Q: What does rev-vdW-DF2//r2SCAN+rVV10 give for the reaction MoO2Cl2 → MoO2Cl* + Cl* on aminated monoclinic HfO2(001), with 3.8 bridging NH2 and 3.8 bridging OH per nm² (1.06 nm² cell) (remark: not checked against measurements; the slab has a lower form)?
A: The reaction energy (from the separated reactants to the adsorbed products) is -1.00 eV.

Q: What does r2SCAN+rVV10 give for the reaction O-H* + RuCp2 → O-Ru(C5H5)* + CpH (RuCp2 = bis(cyclopentadienyl)ruthenium) on (101) face of α-cristobalite (SiO2) bearing 4.9 single silanol groups per square nanometer (A = 1.63 nm² per cell) (remark: not checked against measurements)?
A: The reaction energy (from the separated reactants to the adsorbed products) is 0.35 eV, the reaction energy (from the separated reactants to the separated products) is 2.24 eV and the desorption energy of the gaseous product is 1.89 eV.

Q: What does rev-vdW-DF2//r2SCAN+rVV10 give for the reaction Ru(cymene)(chd) → C16H21Ru* + H* (by C-H scission; Ru(cymene)(chd) = (1,3-cyclohexadiene)(p-cymene)ruthenium) on O-terminated TiN(111) with 1 ML O on the sites of the next N layer and H on 1/3 of the O atoms (A = 0.93 nm² per cell) (remark: not checked against measurements)?
A: The reaction energy (from the separated reactants to the adsorbed products) is 0.74 eV.